Q: What does r2SCAN give for CuIn2PSe2 (I-4m2) (under 2 GPa)?
A: The ΔV/V is -2.893 %.